Computed values

At the PBE level, gamma-copper(I) bromide shows a total magnetic moment per atom of 0.00 μB/atom. At the r²SCAN level, Li2VCl4 (Cmmm) shows a maximum local moment m$_{max}$ of 2.45 μB, a saturation magnetisation μ_0M_s of 0.00 T and an energetic preference for ferromagnetism over the lowest-lying alternative ordering of -23 meV per magnetic atom. At the r²SCAN+rVV10 level, Tl2Cd3(CN2)4 (P-3m1) shows an average volume per atom of 15.1 A^3/atom. According to r²SCAN+U, Fe2OF3 (Amm2) has a maximum local moment m$_{max}$ of 3.93 μB, a saturation magnetisation μ_0M_s of 0.17 T and an energetic preference for ferromagnetism over the lowest-lying alternative ordering of -109 meV per magnetic atom.